{"formula": "hexagonal GaN", "case": "vacancy–iron defect pair (V_N–Fe_Ga), charge +3, spin 5/2, about C3v symmetry, nucleus: Ga with 4 N at 1.94 to 1.96 Å, 4.11 Å from the atom with the most spin, mean of 3 alike", "xc": "PBEsol on HSE06 geometries", "remark": "the isotropic part lacks core polarization", "A_iso(⁶⁹Ga) [MHz]": -0.64, "anisotropic part (A∥ − a_iso)/2 of the ⁶⁹Ga hyperfine interaction [MHz]": 0.26}